First-principles data

When F_O in a-InGaZnO4 (cooling rate 270 K/ps) (O position, pre-defect bond distances (Å): 1.83 (Ga), 2.02 (Zn), 2.14 (In), 2.21 (In)) is calculated with HISS (remark: a learned potential made the glass; not checked against measurements; one site in one model; includes a lasting rearrangement of the glass), the Ec − ε(−1/+1) is -0.45 eV.